Na2ZnSnS4 (I-4) / r2SCAN+rVV10 / static permittivity: 7.9
NiTe₂ (C2/c) / r2SCAN+rVV10 / static permittivity: 23.9
HfMo2O8 (I-4m2) / r²SCAN / static permittivity: 12.9
PdAsP (C2) / r2SCAN+rVV10 / static permittivity: 22.4
LiF (R3m) / r²SCAN / static permittivity: 4.2; vs lab value: LiF (NaCl structure, Fm-3m): static permittivity = 9.3 (single crystal, 298 K)
AlSbO₄ (I4₁md) / r²SCAN / static permittivity: 10.4; vs lab value: AlSbO4 (P42/mnm): static permittivity = 6.3 (ceramic, at 4 GHz)
Pb₂SnClF₅ (Cm) / r2SCAN+rVV10 / static permittivity: 49.9
NaMoO₃F (Pnma) / HSE / static permittivity: 12.5